Q: What does rev-vdW-DF2 give for the reaction TiCl2* → TiCl* + Cl* on Si-terminated C54-TiSi2(111)?
A: The Ti-Cl separation at the saddle point for the dissociating bond is 3.36 Å, the magnitude of the imaginary frequency at the transition state in the rigid-slab approximation is 109 cm⁻¹, the net adsorbate charge at the transition state from Bader analysis is 0.13 e and the zero-point vibrational energy correction to the forward reaction barrier is -0.01 eV.